DFT results

- In3Ir5 (Cmmm), neutral point defect Va_In (next to 4 In and 8 Ir), supercell of 32 atoms, under indium-rich conditions: PET-OMat-S (machine-learned potential) E_f 1.69 eV
- Mg4Au2Sn (R-3m), neutral Mg vacancy (11-fold site), 28-atom cell, from the pure elements: optB88-vdW (remark: doubtful: it includes the strain energy of another functional's geometry) E_f 0.71 eV
- AuGa3Sc4 (Pmm2), neutral point defect Sc_i, pure-element reservoirs, 32-atom supercell: PET-OMat-S (machine-learned potential) E_f 2.68 eV
- Ni2Si4Zr3 (C2/m), neutral point defect Va_Zr (12-fold site), pure-element reservoirs, 27-atom supercell: PET-MAD-S 1.6 (machine-learned potential) E_f 3.77 eV
- Pb4S3Se3Sn2 (Pmm2), neutral point defect Va_Pb (site 2 of 4), pure-element reservoirs, 24-atom supercell: HSE06 (remark: doubtful: it includes the strain energy of another functional's geometry) E_f 1.68 eV
- RaAlO6I (P312), neutral Al interstitial, 27-atom cell, from the pure elements: SCAN (remark: doubtful: it includes the strain energy of another functional's geometry) E_f 2.18 eV
- Fe2Ir5Rh5 (P-1), neutral point defect Va_Ir (next to 3 Fe, 3 Ir and 6 Rh), pure-element reservoirs, 36-atom supercell: LDA (remark: not the ground state; doubtful: it includes the strain energy of another functional's geometry) E_f 2.49 eV
- CaIn7Pt2 (I4/mmm), neutral point defect Va_In (5-fold site), pure-element reservoirs, 30-atom supercell: MACE-MPA-0 (machine-learned potential) E_f 0.94 eV